1. CuIn₂AsSe₂ (I4̄m2, #119): LDA calculated bandgap energy 0.00 eV